DFT results

r2SCAN+rVV10 gives In2Ta3S6 [P-62m] an atomic volume of 20.7 Å³/atom.
DFT (r2SCAN) predicts that Si₃CO₄ [#15] has an atomic volume of 13.6 Å³/atom.
DFT (r2SCAN) gives intermetallic BaCu₁₁ [#141] an atomic volume of 14.2 Å³/atom.
DFT (r2SCAN) gives Cr3Si5B [Pmmm] an atomic volume of 10.9 Å³/atom.
MS2 gives Hf₄Ir₂Pd₂Sn₂SbAs [#160] an atomic volume of 20.1 Å³/atom.
HSE06+D3 predicts that W₃Se₅S [#36] has an atomic volume of 18.6 Å³/atom.
DFT (r2SCAN) predicts that Ni₁₈SiSb₁₇ [#8] has an atomic volume of 17.1 Å³/atom.
DFT (r2SCAN) predicts that WMo₂C₃ (tungsten molybdenum carbide) [#155] has an atomic volume of 10.4 Å³/atom.
DFT (r2SCAN) predicts that intermetallic Sc₂NiGa₂ [#38] has an atomic volume of 17.1 Å³/atom.
r2SCAN+U predicts that Ba₆Cm₂Mo₃O₁₈ [#2] has an atomic volume of 15.4 Å³/atom.
B3LYP predicts that Ba₁₅LaAcSn₁₅O₄₈ [#1] (spin polarisation off) has an atomic volume of 14.9 Å³/atom.
r2SCAN+U+rVV10 gives Bi₂NiMn₂O₈ (bismuth nickel manganese oxide) [#12] an atomic volume of 12.4 Å³/atom.
DFT (r2SCAN) gives Cu₃OCl₂ [#44] an atomic volume of 16.3 Å³/atom.
r2SCAN+rVV10 gives PtPb2Bi2 [P4bm] an atomic volume of 27.5 Å³/atom.
hybrid DFT (HSE06) predicts that K₆Ta₄O₁₃ (potassium tantalum oxide) [#123] has an atomic volume of 14.5 Å³/atom.
DFT (r2SCAN) gives intermetallic TaIr₃Pd₂ [#164] an atomic volume of 14.8 Å³/atom.